Calculated properties

tetragonal Ga$_2$Mo$_5$Hf (P$\bar{4}$m2)
functional: GGA-PBEsol
remark: without LO-TO splitting
highest-frequency Γ mode without LO–TO splitting: 287 1/cm